Q: What does HSE06-D3(BJ)//r²SCAN+rVV10 give for bis(ethylcyclopentadienyl)ruthenium adsorbed on a full inhibitor layer of acetic acid (bound by AcOH + OH* → C2H3O2* + H2O; 4.1 per nm²), less one molecule per cell, on amorphous TiO2 with 4.1 OH/nm² (supercell area of 1.46 nm²) (remark: not checked against measurements; one patch of a glass that a learned potential made)?
A: The adsorption energy of the intact molecule, negative when bound is -1.27 eV.

Q: What does r²SCAN+rVV10 give for MoCl5 adsorbed on a full inhibitor layer of CF3COOH (bound by CF3COOH + OH* → C2O2F3* + H2O; 3.4 per nm²) on amorphous SiO2 with 4.1 OH/nm² (supercell area of 1.45 nm²) (remark: not checked against measurements; one patch of a glass that a learned potential made; the slab has a lower form)?
A: The adsorption energy of the intact molecule, negative when bound is -0.68 eV.